DFT results

compound & symmetry & theory & remark & energy relative to the composition-weighted average of Fr$_3$ScF$_6$ and Cs$_3$ScF$_6$ in their I4/m forms [meV atom⁻¹] \\
\hline
CsF$_{6}$Fr$_{2}$Sc & I4/m, No. 87 & HSE06 & doubtful: it includes the strain energy of another functional's geometry & -6.190 \\